DFT results

According to r2SCAN, Ti₂W₇ [P3̄m1] (+1.2% uniaxial deformation along [11̄00]) has a N(E) within ~0.2 eV of EF of 0.702 states/eV per atom, an energy relative to the unstrained structure of 1.342 meV/atom and a uniaxial tensile stress (negative in compression) of 2.462 GPa.
At the r2SCAN level, Au₂MnGeSe₄ [I4̄2m] shows a N(E) within ~0.2 eV of EF of 0.054 states/eV per atom, a spin polarization ratio near the Fermi energy of 56.26 % and a max. atomic spin moment ms of 4.430 μ_B.
At the vdW-DF2 level, SrFe2Se6 [P-31m] (at 0.5 GPa) (remark: doubtful: the cell's symmetry or starting geometry may have kept it from a lower structure) shows a N(E) within ~0.2 eV of EF of 0.793 states/eV per atom, a spin polarization ratio near the Fermi energy of -16.30 % and a max. atomic spin moment ms of 1.705 μ_B.
According to PBEsol, samarium oxyfluoride (SmOF) [P4/nmm] has a N(E) within ~0.2 eV of EF of 2.482 states/eV per atom, a spin polarization ratio near the Fermi energy of 100 % and a max. atomic spin moment ms of 5.001 μ_B.
According to PBEsol+SOC, UNi₂Al₃ [P6/mmm] (remark: not the ground state; doubtful) has a N(E) within ~0.2 eV of EF of 1.189 states/eV per atom, a max. atomic spin moment ms of 1.002 μ_B and a largest orbital moment magnitude on any atom of 1.384 μ_B.
At the HSE06 level, Sc₂TiAs₃ [I4/mmm] shows a N(E) within ~0.2 eV of EF of 0.281 states/eV per atom.
At the r²SCAN+SOC level, V3S2Te4 [P3m1] shows a N(E) within ~0.2 eV of EF of 0.329 states/eV per atom, a max. atomic spin moment ms of 1.310 μ_B and a largest orbital moment magnitude on any atom of 0.015 μ_B.
According to r2SCAN, Sr4GaSi3 [Pmm2] has a N(E) within ~0.2 eV of EF of 0.267 states/eV per atom.
According to PBEsol, TaFeNi₂ [Amm2] has a N(E) within ~0.2 eV of EF of 0.715 states/eV per atom, a spin polarization ratio near the Fermi energy of -51.90 % and a max. atomic spin moment ms of 0.886 μ_B.
At the BLYP level, MnGa₂Al₆ [P6̄2m] (-1% uniaxial deformation along [0001]) shows a N(E) within ~0.2 eV of EF of 0.302 states/eV per atom.
At the LDA level, rock salt vanadium mononitride [Fm3̄m] shows a N(E) within ~0.2 eV of EF of 0.771 states/eV per atom and a Fermi-surface average of vF of 4.687 10⁵ m/s.
According to MN12-L, IrAgCu₂Al₄ [P3m1] (under uniaxial strain of +1.6% in the [0001] direction, other dimensions fixed) has a N(E) within ~0.2 eV of EF of 0.223 states/eV per atom.
At the PBEsol level, MoNi₃Co₂ [P6̄m2] shows a N(E) within ~0.2 eV of EF of 1.113 states/eV per atom, a spin polarization ratio near the Fermi energy of -48.61 %, a max. atomic spin moment ms of 1.661 μ_B and an atomic orbital magnetic moment (most magnetic element) of 0.075 μ_B.
At the PBEsol level, HfAg [P4/nmm] shows a N(E) within ~0.2 eV of EF of 0.525 states/eV per atom, a Fermi-surface average of vF of 5.027 10⁵ m/s, a GH of 58.39 GPa, an isotropic Young's modulus in the Voigt–Reuss–Hill (VRH) scheme of 152.8 GPa, a c11 of 179.9 GPa and a c12 of 111.7 GPa.
According to r2SCAN, Mn₃Fe₃PtCo [P4mm] has a N(E) within ~0.2 eV of EF of 0.667 states/eV per atom, a spin polarization ratio near the Fermi energy of -51.97 % and a max. atomic spin moment ms of 3.750 μ_B.
At the vdW-DF3-opt2 level, TiNb₄ [I4/m] shows a N(E) within ~0.2 eV of EF of 1.611 states/eV per atom.
According to r2SCAN, Co₃Ni [R3̄m] has a N(E) within ~0.2 eV of EF of 0.855 states/eV per atom, a Fermi-surface average of vF of 3.607 10⁵ m/s, a spin polarization ratio near the Fermi energy of -70.55 % and a max. atomic spin moment ms of 1.857 μ_B.
According to HSE06, MgIrNiGa [F4̄3m] has a N(E) within ~0.2 eV of EF of 0.324 states/eV per atom and a Fermi-surface average of vF of 7.482 10⁵ m/s.
At the r2SCAN level, TaRuCo2 [I4/mmm] (+0.8% biaxial strain in the (001) plane) shows a N(E) within ~0.2 eV of EF of 0.731 states/eV per atom, a Fermi-surface average of vF of 3.228 10⁵ m/s, an energy relative to the unstrained structure of 2.249 meV/atom and an average in-plane stress (tensile positive) of 3.665 GPa.
According to r2SCAN, HfV₃Mo₂Ge₄ [Amm2] has a N(E) within ~0.2 eV of EF of 0.752 states/eV per atom.
At the r²SCAN+SOC level, ScRh4In3 [R-3m] (remark: doubtful: the average over energy may be far from the value at the Fermi level itself, and can even change the other way) shows a N(E) within ~0.2 eV of EF of 0.480 states/eV per atom.
At the r2SCAN level, VC [P63/mmc] (started as NiAs type) shows a N(E) within ~0.2 eV of EF of 0.667 states/eV per atom and a Fermi-surface average of vF of 2.899 10⁵ m/s.
According to r2SCAN, NiAs-type AlAs [P63/mmc] (+1% uniaxial strain along [0001]) has a N(E) within ~0.2 eV of EF of 0.174 states/eV per atom, a Fermi-surface average of vF of 6.728 10⁵ m/s, an energy relative to the unstrained structure of 0.796 meV/atom and a uniaxial tensile stress (negative in compression) of 1.150 GPa.
At the r2SCAN level, Zr₄Te₅S [C2/m] (+1.5% equibiaxial strain in (010)) (remark: doubtful) shows a N(E) within ~0.2 eV of EF of 0.334 states/eV per atom.
At the MS-B86bl level, CoRuAs [F4̄3m] shows a N(E) within ~0.2 eV of EF of 1.246 states/eV per atom, a Fermi-surface average of vF of 3.575 10⁵ m/s and a max. atomic spin moment ms of 0.001 μ_B.
At the PBEsol level, Ta₂Ir₅Co [Amm2] (-1% equibiaxial strain in (001)) shows a N(E) within ~0.2 eV of EF of 0.468 states/eV per atom, an energy relative to the unstrained structure of 6.439 meV/atom and an average in-plane stress (tensile positive) of -7.177 GPa.
According to HSEsol, Zr₂PtPdGa₂ [P6̄m2] has a N(E) within ~0.2 eV of EF of 0.463 states/eV per atom.
According to r2SCAN, Sr₂Ag₄Si₃ [I4̄m2] (remark: doubtful) has a N(E) within ~0.2 eV of EF of 0.288 states/eV per atom.
According to PBEsol, Hf₂TiGe [Cmcm] has a N(E) within ~0.2 eV of EF of 0.759 states/eV per atom.
At the PBEsol level, YFeGa [P4/nmm] shows a N(E) within ~0.2 eV of EF of 0.805 states/eV per atom.
At the SCAN+rVV10 level, cubic trivanadium silicide (-0.5% uniaxial deformation along [110]) shows a N(E) within ~0.2 eV of EF of 1.424 states/eV per atom.
According to PBEsol+SOC, HfPd2Co [P4/mmm] has a N(E) within ~0.2 eV of EF of 0.706 states/eV per atom, a max. atomic spin moment ms of 0.822 μ_B and a largest orbital moment magnitude on any atom of 0.055 μ_B.